Calculations on the (001) surface of Ti3Nb2 in I4/mmm (21.8 Å film) with r2SCAN yield a work function of 3.36 eV.
Calculations on the (001) surface of monoclinic SrNi2In2 in C2/m (film 9.6 angstroms in thickness) with WC yield a work function of 3.85 eV.
Calculations on the (10-10) surface of trigonal Ti3IrCo2 in P-3m1 (film 11.0 angstroms in thickness) with BEEF-vdW yield a work function of 4.15 eV.
With r2SCAN, we obtain for the (10-10) surface of hexagonal ScAl2 in P63/mmc (film 4.6 angstroms in thickness) a work function of 3.64 eV.
Calculations on the (110) surface of tetragonal Zr4CN3 in P4/mmm (film 11.5 angstroms in thickness) with HSEsol yield a work function of 2.40 eV.
Calculations on a film with its surfaces parallel to the (110) planes of ordered PdIn0.5Al0.5 (thickness ~9 Å, Ga replacing the outermost Al atoms) with PBEsol yield a work function of 4.64 eV.
Calculations on the (010) surface of monoclinic Pt7Cu5 in C2/m (film 12.1 angstroms in thickness) with HSE06 yield a work function of 4.92 eV.
Calculations on a film with its surfaces parallel to the (100) planes of V6Mo (roughly 9 Å in thickness, a {332} face of the cubic parent, outermost vanadium substituted with tantalum) with BEEF-vdW yield a work function of 3.94 eV.
With PBEsol, we obtain for the (10-10) surface of Co4ZnGa3 in R-3m (3.5 Å film) a work function of 4.27 eV.
With BEEF-vdW, we obtain for the (110) surface of tetragonal MnFe2PdNi2 in P4/mmm (film 5.5 angstroms in thickness) a work function of 4.68 eV.
With r2SCAN+SOC, we obtain for the (110) surface of AgInSn2 in P4/mmm (9.3 Å film) a work function of 4.11 eV.
Calculations on a film with its surfaces parallel to the (111) planes of Fr2WBr6 (about 12 Å thick, orientation given in the ordered crystal's axes, with iodine in place of the outermost bromine) with HSE06 yield a work function of 4.34 eV.
With optB88-vdW, we obtain for the (100) surface of monoclinic TaNi4Ga in C2/m (film 4.2 angstroms in thickness) a work function of 4.43 eV.
Calculations on the (100) surface of orthorhombic HfZr2N in Cmc21 (film 6.4 angstroms in thickness) with r2SCAN+SOC yield a work function of 3.13 eV.
Calculations on the (111) surface of Ni in Fm-3m (18.0 Å film) with LDA yield a work function of 5.48 eV. In experiments on the (111) surface of Ni (Fm-3m), the work function is 5.35 eV (fcc, single crystal, (111) face, photoemission).
With r2SCAN+D3(BJ), we obtain for the (110) surface of orthorhombic Sr3Bi2O in Cmcm (film 3.8 angstroms in thickness) a work function of 3.75 eV.
Calculations on the (110) surface of Mg4In3Ga2 in C2/m (8.0 Å film) with PBEsol (remark: doubtful: the cells may differ in a second way, such as a distortion that only some of them made, so their differences needn't come from the stated change) yield a work function of 3.98 eV.
With PBEsol, we obtain for the (10-10) surface of MgYZn in P-62m (19.3 Å film) a work function of 3.19 eV.
With HSE06, we obtain for a (001) film of MoIr2 (about 11 Å thick ({0001} on the underlying hexagonal axes)) a work function of 5.04 eV.
With vdW-DF-cx+SOC, we obtain for a film with its surfaces parallel to the (001) planes of Fe3Co4 (~10 Å thick ({100} of the parent cubic lattice)) a work function of 4.22 eV.
Calculations on the (11-20) surface of trigonal HfTaCN in P3m1 (film 6.2 angstroms in thickness) with EV93 yield a work function of 3.45 eV.
With r2SCAN, we obtain for Te substituting for S (next to 3 Sn) in a sheet of TaSn2S4Se2 (1 in 12) (remark: doubtful) a work function of 5.45 eV.
With r2SCAN, we obtain for the (10-10) surface of hexagonal FeGa2Al6 in P-62m (film 18.2 angstroms in thickness) a work function of 4.24 eV.
Calculations on the (0001) surface of rhombohedral Nb4W3 in R-3m (film 19.4 angstroms in thickness) with PBEsol yield a work function of 4.17 eV.